Calculated properties

According to DFT-r2SCAN, an O vacancy with added 2 F near the interface of SiO2 on the polar faces of 4H-SiC (0.7 Å into a-SiO2 from interface 2 (a-SiO2 on C-face (000-1) 4H-SiC)) (remark: one site in one model; its depth differs with its charge; the same calculation in HSE06 missed its lab check) has a transition level above valence band of 4H-SiC (0/-2) of 2.06 eV.